DFT results

compound  space group  functional  density of states within about 0.2 eV of the Fermi energy [states/eV per atom]  mean magnitude of the group velocity on the Fermi surface [10⁵ m/s]
CMo2  P-3m1, no. 164  HSE06 hybrid DFT  0.379  7.717